DFT results

Al2Mn2PbSn [No. 99] by MACE-MPA-0 (machine-learned potential) => K_0 66 GPa
Se3Sn2Zn [No. 164] by PET-OMAD-S (machine-learned potential) (remark: without LO-TO splitting) => top zone-centre optical mode 167 cm⁻¹
Sn5Ge3 [P-43m] by PBE (remark: doubtful) => DOS near E_F (about ±0.2 eV) 0.077 states/eV per atom
O8Ti2VW [No. 47], -0.5% uniaxial deformation along [100] by PBE => first-shell O bond distance (max.) 2.029 Å, avg. transverse strain ε_T 0.163 %